First-principles data

1. BiMoO3 (P-1): r2SCAN+rVV10 E_form -1.72 eV/atom
2. InRuO4 (P2/c): r²SCAN E_form -1.37 eV/atom
3. cupric oxide (C2/c): r2SCAN+U E_form -0.77 eV/atom [observed: CuO (monoclinic, C2/c): formation enthalpy = -155 kJ/mol, or -0.803 eV/atom (298 K)]
4. CaMnSi (P4/nmm): r²SCAN E_form -0.53 eV/atom